Simulation summary

Q: What does DFT (PBEsol) give for monoclinic AlMn<sub>2</sub>Sb (P2<sub>1</sub>, #4) (-1% uniaxial strain parallel to [001])?
A: The N(E) within ~0.2 eV of E<sub>F</sub> is 0.525 states/eV per atom, the spin polarization near E<sub>F</sub> is -40.04 % and the maximum local spin moment is 2.392 Bohr magnetons.

Task: estimate the DFT-LDA result for hexagonal NiFeGe (P6<sub>3</sub>/mmc, #194) ((11-20) in-plane biaxial strain of +1.6%).
Answer: N(E) within ~0.2 eV of E<sub>F</sub> 1.140 states/eV per atom, spin polarization near E<sub>F</sub> -51.31 % and maximum local spin moment 1.585 Bohr magnetons

Q: What does AM05 give for Pt4Pd2Si3 (Amm2)?
A: The N(E) within ~0.2 eV of E<sub>F</sub> is 0.231 states/eV per atom.

Task: estimate the DFT (PBEsol) result for tetragonal Al<sub>3</sub>CoPtIr (P4mm, #99) (remark: doubtful: the average over energy may be far from the value at the Fermi level itself, and can even change the other way).
Answer: N(E) within ~0.2 eV of E<sub>F</sub> 0.367 states/eV per atom

Q: What does DFT (PBEsol) give for rock-salt TaC ((110) in-plane biaxial strain of +0.75%)?
A: The N(E) within ~0.2 eV of E<sub>F</sub> is 0.314 states/eV per atom, the mean Fermi velocity ⟨v<sub>F</sub>⟩ is 9.517 10⁵ m/s and the mean in-plane normal stress in the tension-positive convention is 4.819 GPa.

Q: What does DFT-LDA give for cubic PtGe (Pm-3m, #221)?
A: The N(E) within ~0.2 eV of E<sub>F</sub> is 0.436 states/eV per atom and the mean Fermi velocity ⟨v<sub>F</sub>⟩ is 8.611 10⁵ m/s.

Task: estimate the r2SCAN meta-GGA result for tetragonal ZrVC<sub>2</sub> (P4/mmm, #123).
Answer: N(E) within ~0.2 eV of E<sub>F</sub> 0.473 states/eV per atom and mean Fermi velocity ⟨v<sub>F</sub>⟩ 4.152 10⁵ m/s

Q: What does r2SCAN meta-GGA give for rhombohedral PbGeCSi (R3m, #160) (at 8 GPa)?
A: The N(E) within ~0.2 eV of E<sub>F</sub> is 0.314 states/eV per atom and the mean Fermi velocity ⟨v<sub>F</sub>⟩ is 10.52 10⁵ m/s.

Task: estimate the DFT (PBEsol) result for cubic BiLi<sub>2</sub> (Fd-3m, #227).
Answer: N(E) within ~0.2 eV of E<sub>F</sub> 0.525 states/eV per atom

Task: estimate the r2SCAN meta-GGA result for AuIn3 (P63/mmc) (on the lattice of NiIn3) (remark: doubtful).
Answer: N(E) within ~0.2 eV of E<sub>F</sub> 0.386 states/eV per atom

Task: estimate the r2SCAN meta-GGA result for tetragonal LuAuCs<sub>2</sub>I<sub>6</sub> (P4/mmm, #123) (remark: doubtful: the k-mesh, or the interpolation on it, may be too coarse).
Answer: N(E) within ~0.2 eV of E<sub>F</sub> 0.065 states/eV per atom

Task: estimate the LDA (VWN) result for orthorhombic ordered W<sub>0.5</sub>Mo<sub>0.5</sub>N (Pmm2, #25).
Answer: N(E) within ~0.2 eV of E<sub>F</sub> 0.507 states/eV per atom and mean Fermi velocity ⟨v<sub>F</sub>⟩ 5.620 10⁵ m/s